| Formula | Space group | Method | Mean atomic volume [A^3/atom] |
|---|---|---|---|
| BIn3N4 | P-43m | rev-vdW-DF2 | 12.9 |